Computed values

At the r2SCAN with HSE06 band edges level, O on P's site in CuPt-ordered InGaP2 (R3m) (site 3a at 0 0 0.62) shows a transition level above valence band (+1/0) of 1.17 eV, a transition level below conduction band (+1/0) of 0.32 eV, a transition level above valence band (0/-1) of 1.21 eV and a transition level below conduction band (0/-1) of 0.28 eV.

At the r2SCAN with HSE06 band edges level, Pr_Na in sodium arsenide (P63/mmc) (crystallographic site 4f, x/a = 1/3, y/b = 2/3, z/c = 0.58) (remark: further charges may be stable; 4f levels left out) shows a transition level above valence band (+2/+1) of 0.70 eV, a transition level below conduction band (+2/+1) of 0.04 eV, a transition level above valence band (+1/0) of 0.73 eV and a transition level below conduction band (+1/0) of 0.01 eV.